Simulation summary

Compound & Case & Functional & Remark & Result \\
\hline
a-SiC:H (42 at.% H, Si40C44H60) & one Kr atom & transition-state theory on r2SCAN+rVV10 & not checked against measurements; the glass is a bond-switching model; uncertain by an order of magnitude or more; a real film may be far more permeable & log10 permeability in mol/(m s Pa) at 25 °C (dilute-gas limit, median of 5 cells) -61.9; log10 permeability in mol/(m s Pa) at 200 °C (dilute-gas limit, median of 5 cells) -44.3; log10 permeability in mol/(m s Pa) at 400 °C (dilute-gas limit, median of 5 cells) -35.4 \\
amorphous SiBCN with 8 at.% H (Si28B24N54C8H10 model) & one CO molecule, at the bottleneck in one glass model, encircled by 3 Si, 4 B, 1 C and 6 N atoms, centred 1.56 Å from the closest atom of the undistorted host, tightest contact 1.86 Å from guest O to host H & transition-state theory on r2SCAN+rVV10 & not checked against measurements; the glass is a bond-switching model; may hold only below about 10^4 Pa; for the intact gas, which may also react with the glass; uncertain by an order of magnitude or more; a real film may be far more permeable & log10(P in mol/m/s/Pa) for the given cell, dilute-gas regime, 25 °C -45.3 \\
non-crystalline HfO2 & one N2 molecule, bottleneck geometry for a single cell: centre to nearest atom of the empty glass 1.88 Å, ring composition 4 Hf and 4 O, shortest guest–glass separation N···O 2.24 Å & transition-state theory on r2SCAN+rVV10 & not checked against measurements; a learned potential made the glass; bonds of the glass change; for the intact gas, which may also react with the glass; a lower path may be missing; uncertain by an order of magnitude or more; a real film may be far more permeable & log10(P in mol/m/s/Pa) for the given cell, dilute-gas regime, 25 °C -84.9; log10(P in mol/m/s/Pa) for the given cell, dilute-gas regime, 200 °C -59.2; log10(P in mol/m/s/Pa) for the given cell, dilute-gas regime, 400 °C -46.1 \\
non-crystalline SiO2 & one Cl2 molecule, bottleneck geometry for a single cell: centre to nearest atom of the empty glass 2.17 Å, ring composition 9 Si and 9 O, shortest guest–glass separation Cl···O 2.71 Å & transition-state theory on r2SCAN+rVV10 & not checked against measurements; a learned potential made the glass; uncertain by an order of magnitude or more; a real film may be far more permeable & log10(P in mol/m/s/Pa) for the given cell, dilute-gas regime, 200 °C -29.7; log10(P in mol/m/s/Pa) for the given cell, dilute-gas regime, 400 °C -25.7; log10(P in mol/m/s/Pa) for the given cell, dilute-gas regime, 900 °C -21.4 \\
porous OSG low-k dielectric (SiCOH) with Si:CH3 = 3:2 (represented by Si27C18O45H54) & one HCl molecule & transition-state theory on rev-vdW-DF2 on r2SCAN+rVV10 geometries & not checked against measurements; the glass is a bond-switching model; may hold only below about 10^5 Pa; uncertain by an order of magnitude or more; a real film may be far more permeable; in some cells a lower path may be missing, or the top is approximate, as no saddle converged, or the gas only turns or shifts at the saddle & log10 permeability in mol/(m s Pa) at 25 °C (dilute-gas limit, median of 5 cells) -10.1 \\
non-crystalline HfSiO4 & one triplet O2 molecule & transition-state theory on rev-vdW-DF2 on r2SCAN+rVV10 geometries & not checked against measurements; a learned potential made the glass; the search can miss sites where the gas takes an electron or reacts; uncertain by an order of magnitude or more; a real film may be far more permeable; in some cells the energy may include a settling of the glass & log10 permeability in mol/(m s Pa) at 25 °C (dilute-gas limit, median of 5 cells) -41.7; log10 permeability in mol/(m s Pa) at 200 °C (dilute-gas limit, median of 5 cells) -32.0; log10 permeability in mol/(m s Pa) at 400 °C (dilute-gas limit, median of 5 cells) -27.0; log10 permeability in mol/(m s Pa) at 900 °C (dilute-gas limit, median of 5 cells) -21.8 \\
non-crystalline Si4O5N2 & one HF molecule & transition-state theory on rev-vdW-DF2 on r2SCAN+rVV10 geometries & not checked against measurements; a learned potential made the glass; for the intact gas, which may also react with the glass; uncertain by an order of magnitude or more; a real film may be far more permeable; in some cells the gas reacts beyond the saddle, or one of the path's saddles is unconfirmed, so the barrier may be too low, or the top is approximate, as no saddle converged & log10 permeability in mol/(m s Pa) at 200 °C (dilute-gas limit, median of 5 cells) -21.7; log10 permeability in mol/(m s Pa) at 400 °C (dilute-gas limit, median of 5 cells) -19.7; log10 permeability in mol/(m s Pa) at 900 °C (dilute-gas limit, median of 5 cells) -17.5 \\
phosphosilicate glass with one P to eight Si (modelled as Si32P4O74) & one H2 molecule & transition-state theory on PBE0-D3(BJ) on r2SCAN+rVV10 geometries & not checked against measurements; the glass is a bond-switching model; uncertain by an order of magnitude or more; a real film may be far more permeable & log10 permeability in mol/(m s Pa) at 25 °C (dilute-gas limit, median of 5 cells) -20.3; log10 permeability in mol/(m s Pa) at 200 °C (dilute-gas limit, median of 5 cells) -17.7; log10 permeability in mol/(m s Pa) at 400 °C (dilute-gas limit, median of 5 cells) -16.3; log10 permeability in mol/(m s Pa) at 900 °C (dilute-gas limit, median of 5 cells) -14.8 \\